DFT results

crystal & symmetry & case & method & surface energy [J/m²] \\
\hline
Zr3P & P42/n & (110) surface, ending in 2 Zr over ZrP & r²SCAN & 1.82 \\
C14 HfAl2 & P63/mmc & (10-11) surface, ending in half a plane of Al over 2 Al & r²SCAN & 1.90 \\
monoclinic CoGe & - & (510) slab, top layer Ge, then Ge and 4 Co & r²SCAN & 1.70 \\
AgCu$_{2}$S$_{4}$Sb & I$\bar{4}$2m, no. 121 & (102) slab, top layer AgCu2S4Sb, then AgCu2S4Sb & r²SCAN & 0.35 \\